PBEsol ΔSCF on r2SCAN+rVV10 geometries gives a surface Ga atom (bonded to 5 O, and to O of the adsorbate; 1.7 Å below the adsorbate-free surface's top heavy atom) beside the adsorbed product of the step O-Sn(NMe2)3* + H2O → O-Sn(NMe2)2(OH)* + HNMe2 (earlier: Sn(NMe2)4 binds at O-H and loses NMe2 as HNMe2) on hydroxylated β-Ga2O3(010) surface with 5.8 terminal and 5.8 bridging OH groups per nm² (0.73 nm⁻² coverage) (remark: its lab check passed, but had no case like this; its calibration, in a metal, may not carry over; the product may have lower forms) a Ga 2p3/2 BE (vs. E_vac of the adsorbate-free surface, one-point calibration to experiment) of 1122.13 eV.